## α-alumina in R-3c, #167, substitutional Be impurity at the Al site (Be_{Al}), charge 0, spin 1/2, about C1 symmetry, nucleus: Al with 6 O at 1.86 to 2.00 Å, 2.0 Å from the atom with the most spin
HSE06 results
remark: the isotropic part lacks core polarization
principal ²⁷Al hyperfine value (smallest in size): -9.54 MHz
principal ²⁷Al hyperfine value (middle in size): -12.2 MHz
principal ²⁷Al hyperfine value (largest in size): -12.4 MHz

## w-aluminum nitride, pair made of a substitutional Mg impurity at the Al site and a substitutional Zn impurity at the Al site (Mg_{Al}–Zn_{Al}), charge 0, spin 1, about Cs symmetry, nucleus: Al with 4 N at 1.88 to 1.93 Å, 4.94 Å from the atom with the most spin
HSE06 results
remark: the isotropic part lacks core polarization
principal ²⁷Al hyperfine value (smallest in size): -8.80 MHz
principal ²⁷Al hyperfine value (middle in size): -10.8 MHz
principal ²⁷Al hyperfine value (largest in size): -10.8 MHz

## cubic carbon in Fd-3m, #227, pair made of a substitutional Al dopant and a substitutional Be dopant (Al_{C}–Be_{C}), charge 0, spin 1/2, about Cs symmetry, nucleus: Al with 6 C at 1.87 to 2.22 Å and 1 Be at 1.94 Å, part of the defect, 1.97 Å from the atom with the most spin
HSE06 results
remark: the isotropic part lacks core polarization
principal ²⁷Al hyperfine value (smallest in size): -42.0 MHz
principal ²⁷Al hyperfine value (middle in size): -80.0 MHz
principal ²⁷Al hyperfine value (largest in size): -83.1 MHz

## HZO in Pc, #7, pair made of a substitutional Al impurity at the Hf site and an interstitial H atom (Al_{Hf}–H_{i}), polar orthorhombic phase, Hf and Zr in alternate (001) planes, charge -1, spin 1/2, about C1 symmetry, nucleus: Al with 6 O at 1.88 to 2.04 Å, part of the defect, 3.96 Å from the atom with the most spin
HSE06 results
remark: this charge is never the stable one; the isotropic part lacks core polarization
principal ²⁷Al hyperfine value (smallest in size): 0.00 MHz
principal ²⁷Al hyperfine value (middle in size): 0.08 MHz
principal ²⁷Al hyperfine value (largest in size): 0.61 MHz

## α-quartz GeO2 in P3121, Al on Ge's site next to N on O's site, charge 0, spin 1, about C1 symmetry, nucleus: Al with 3 O at 1.70 to 1.71 Å and 1 N at 1.97 Å, part of the defect, 1.97 Å from the atom with the most spin
HSE06 results
remark: the isotropic part lacks core polarization
principal ²⁷Al hyperfine value (smallest in size): -10.7 MHz
principal ²⁷Al hyperfine value (middle in size): -14.5 MHz
principal ²⁷Al hyperfine value (largest in size): -14.7 MHz

## wurtzite gallium nitride, pair made of a substitutional Al impurity at the Ga site and a substitutional Ca impurity at the Ga site (Al_{Ga}–Ca_{Ga}), charge +1, spin 1, about C1 symmetry, nucleus: Al with 4 N at 1.85 to 1.91 Å, part of the defect, 4.0 Å from the atom with the most spin
HSE06 results
remark: the isotropic part lacks core polarization
principal ²⁷Al hyperfine value (smallest in size): -0.62 MHz
principal ²⁷Al hyperfine value (middle in size): -1.17 MHz
principal ²⁷Al hyperfine value (largest in size): -1.24 MHz

## beta-gallium oxide in C2/m, #12, pair made of a substitutional Al impurity at the Ga site and a substitutional Fe impurity at the Ga site (Al_{Ga}–Fe_{Ga}), charge +1, spin 2, on the Ga site with 6 O at a mean 2.00 Å and the Ga site with 6 O at a mean 2.00 Å, about C1 symmetry, nucleus: Al with 6 O at 1.87 to 1.99 Å, part of the defect, 3.07 Å from the atom with the most spin
HSE06 results
remark: the ground state is unsure; the isotropic part lacks core polarization
principal ²⁷Al hyperfine value (smallest in size): 0.75 MHz
principal ²⁷Al hyperfine value (middle in size): 0.97 MHz
principal ²⁷Al hyperfine value (largest in size): 3.17 MHz

## Si2N2O in Cmc21, Al on Si's site next to B on Si's site, charge -1, spin 1/2, about C1 symmetry, nucleus: Al with 1 O at 1.71 Å and 3 N at 1.80 to 1.90 Å, part of the defect, 1.9 Å from the atom with the most spin
HSE06 results
remark: the isotropic part lacks core polarization
principal ²⁷Al hyperfine value (smallest in size): -23.6 MHz
principal ²⁷Al hyperfine value (middle in size): -24.6 MHz
principal ²⁷Al hyperfine value (largest in size): -25.0 MHz